Simulation summary

Crystal, Symmetry, Theory, Remark, Formation enthalpy [eV per atom], measured
half-Heusler FeVSb, -, LDA, -, -0.3, -
tetragonal SnPb2SSe2, I4mm, PET-OMat-S (machine-learned potential), -, -0.5, -
HfZr3C4, Pm-3m, PBE, -, -1.0, -
MoAl2, P6/mmm, r²SCAN, -, -0.2, -
Ag2BC2, I4/mmm, LDA, -, 1.2, -
tetragonal TiTaC2, P4/mmm, PET-OMAD-S (machine-learned potential), -, -0.9, -
orthorhombic TaZrSi, Ima2, PBE, -, -0.6, -
trigonal Zr2MoC2N, P3m1, r²SCAN, -, -0.9, -
cubic MoW7, Pm-3, r²SCAN, -, 0.1, -
HfZrB2, P4/mmm, MACE-MPA-0 (machine-learned potential), -, -0.4, -
hexagonal In2AgNi3, P-6m2, optB86b-vdW, -, 0.0, -
rhombohedral Sn2Ir3S2, R-3m, PBE, -, -0.3, -
rhombohedral WVCO, R3m, LAK, -, -0.8, -
trigonal B2NP, P3m1, PET-OMAD-S (machine-learned potential), -, -0.4, -
antiperovskite AlLa3N, Pm-3m, r²SCAN, -, -0.9, -
hexagonal Au2InSb, P-6m2, PBE, -, -0.2, -
tetragonal AlGa2P3, I-4m2, LDA, doubtful: it includes the strain energy of another functional's geometry, -0.5, -
TiO2(B), -, PBEsol, -, -3.2, TiO2 (phase not stated): formation enthalpy -224.6 kcal/mol
tetragonal Zr2HfC3, I4/mmm, LDA, -, -1.0, -
GeSiO4, I-4, LDA, -, -2.4, -
InAl2P2As, I-4m2, revTPSS, -, -0.4, -
cubic MoTi, Pm-3m, PBEsol, -, 0.0, -
A15 Mo3Ge, Pm-3n, PET-OMat-S (machine-learned potential), -, -0.2, "formation enthalpy -21 kJ/mol, or -0.0544 eV/atom"
CdZnS2, P-4m2, PBEsol, -, -0.7, -
tetragonal Al2GaScN4, P4mm, PET-MAD-S 1.6 (machine-learned potential), -, -1.3, -
monoclinic Al2GaP2N, Cm, PBEsol, -, -0.6, -
trigonal Sn2PdAg, P-3m1, MACE-MPA-0 (machine-learned potential), -, -0.3, -
InBPSb, P3m1, PBEsol, -, 0.1, -
ScMgGe, P63/mmc, SCAN, doubtful: it includes the strain energy of another functional's geometry, -0.5, -
Ca2Bi, I4/mmm, PET-OMAD-S (machine-learned potential), -, -0.8, -
cubic Pt7Li, Fm-3m, MACE-MPA-0 (machine-learned potential), -, -0.2, -
trigonal TaWN2, P3m1, optB86b-vdW, doubtful: it includes the strain energy of another functional's geometry, -0.5, -